Q: What does r2SCAN+rVV10 give for tetragonal As1 La2 S1 in P4/mmm?
A: The ⟨ε_2^inter⟩ (800–2500 nm) is 2.3.

Q: What does DFT (r2SCAN) give for trigonal H1 La1 Pd1 Sb1 in P3m1?
A: The ⟨ε_2^inter⟩ (800–2500 nm) is 18.

Task: estimate the DFT (r2SCAN) result for YZr2As3 in Immm.
Answer: ⟨ε_2^inter⟩ (800–2500 nm) 14

Task: estimate the DFT (r2SCAN) result for tetragonal Ag3 Au4 Cu1 in I4/mmm.
Answer: ⟨ε_2^inter⟩ (800–2500 nm) 9.2

Q: What does DFT (r2SCAN) give for orthorhombic In2 Rh1 Sm1 in Cmcm?
A: The ⟨ε_2^inter⟩ (800–2500 nm) is 29.

Q: What does DFT (r2SCAN) give for tetragonal Co4 Ni4 Rh1 in I4/mmm?
A: The ⟨ε_2^inter⟩ (800–2500 nm) is 45.

Q: What does DFT (r2SCAN) give for CaZrTiIr2 in I-4m2?
A: The ⟨ε_2^inter⟩ (800–2500 nm) is 21.

Task: estimate the DFT (r2SCAN) result for Ag2AuAl in P4/nmm.
Answer: ⟨ε_2^inter⟩ (800–2500 nm) 33

Q: What does DFT (r2SCAN) give for orthorhombic Al2 Mo1 in Cmcm?
A: The ⟨ε_2^inter⟩ (800–2500 nm) is 17.

Task: estimate the DFT (r2SCAN) result for tetragonal C2 Pt1 U2 in I4/mmm.
Answer: ⟨ε_2^inter⟩ (800–2500 nm) 25

Q: What does DFT (r2SCAN) give for orthorhombic Ge2 Lu1 Ni1 in Immm?
A: The ⟨ε_2^inter⟩ (800–2500 nm) is 26.

Q: What does DFT (r2SCAN) give for tetragonal Ge5 P1 Y8 in I-4?
A: The ⟨ε_2^inter⟩ (800–2500 nm) is 20.